Simulation summary

Crystal & Symmetry & Case & Theory & Calculated energy gap [eV] & experiment \\
\hline
Sr₂OI₂ & Ibam, no. 72 & under biaxial strain of +2% in the (100) plane & HSEsol+SOC & 3.99 & - \\
Cu₂SrO₄ & Pmna, no. 53 & - & r2SCAN meta-GGA & 1.03 & - \\
Al₂Na₂PoTe₃ & Fmm2, no. 42 & - & HSE06 hybrid DFT & 1.89 & - \\
RhAgS₂ & R3m, no. 160 & - & DD-PBE0 & 0.90 & - \\
AgZn₂CoMg₂ & C2/m, no. 12 & - & HSE06 hybrid DFT & 0.00 & - \\
CrVO4-type AlPO₄ & - & - & DFT (PBEsol) & 5.07 & AlPO4 (phase not stated): optical gap 8.1 eV \\
Tl₂H₂I₃Br & Fmm2, no. 42 & - & HSE06 hybrid DFT & 2.62 & - \\
ordered Sr₀.₅Ca₀.₅Cl₂ & P4/mmm, no. 123 & - & DFT (PBEsol) & 4.82 & - \\
Ga₂ZnSiAs₂P₂ & Fmm2, no. 42 & - & HISS & 2.18 & - \\
ZnZr₂Si & P4/mmm, no. 123 & - & DFT-LDA & 0.00 & - \\
SnGa₂Ni₂ & P3̄m1, no. 164 & under biaxial strain of -4.5% in the (0001) plane, other dimensions fixed & DFT (PBEsol) & 0.00 & - \\
ordered HfSe₀.₅S₀.₅ & Imma, no. 74 & - & rVV10 & 0.00 & - \\